TiRuTeO7 (No. 186) by r²SCAN+rVV10 -> largest atomic moment 1.13 μB, magnetisation 0.00 T, lead of parallel spins over the best other order -25 meV per magnetic atom
BeP2 (I-42d) by r²SCAN+rVV10 -> calculated least direct gap 1.21 eV
Zn2Ti3O8 (No. 4) by r2SCAN -> volume 14.8 Å³ per atom
La2Th2Pu (No. 166) by r2SCAN -> bulk modulus 31 GPa
Zr3TaMoTc3C4 (No. 99) by r2SCAN -> shear modulus 156 GPa, Young's modulus 390 GPa
CaSn6 (R-3m) by r2SCAN -> shear modulus 26 GPa, Young's modulus 64 GPa
YScTiO5 (No. 55) by r2SCAN -> formation energy -3.67 eV per atom
Cu2AgP2 (No. 63) by r²SCAN+rVV10 -> net magnetic moment 0.00 μB per atom
tetragonal LiYO2 by r2SCAN -> calculated least direct gap 5.05 eV
FeMoF6 (No. 74) by r²SCAN+U -> shear modulus 28 GPa, Young's modulus 71 GPa
CrNiAg2 (No. 28) by r2SCAN -> density 9.24 g/cm³, energy above competing phases 61 meV/atom, cohesive energy 3.41 eV/atom, states at Fermi level 0.46 per eV per atom
SrSnO (No. 129) by r2SCAN -> volume 21.1 Å³ per atom
Li3AlH4 (No. 164), non-spin-polarized by r²SCAN+rVV10 -> formation energy -0.34 eV per atom
Mg6SiO8 (No. 225) by r2SCAN -> shear modulus 121 GPa, Young's modulus 289 GPa
AgTiF6 (C2) by r²SCAN+U -> largest atomic moment 0.45 μB, magnetisation 0.00 T, lead of parallel spins over the best other order -78 meV per magnetic atom
Tm2Cr2O7 (I41/a) by r²SCAN+U -> formation energy -3.01 eV per atom
Li3MnO4 (Pnma) by r²SCAN+U -> calculated least direct gap 2.41 eV
brannerite-type MgV2O6 (C2/m) by r2SCAN -> shear modulus 39 GPa, Young's modulus 96 GPa
Mn2Pd (No. 65) by r2SCAN -> formation energy -0.35 eV per atom
MgWB4 (No. 191) by G0W0 from HSE06 with spin-orbit coupling -> margin of the class by G0W0 0.21 eV
CrMoF7 (P-1) by r²SCAN+U+rVV10 -> formation energy -2.84 eV per atom
CaMg5Bi3 (No. 164) by r2SCAN -> volume 28.4 Å³ per atom
BiMoSbSe5 (No. 1) by r²SCAN+rVV10 -> volume 27.4 Å³ per atom
NaSbN2 (No. 33) by r2SCAN -> formation energy 0.07 eV per atom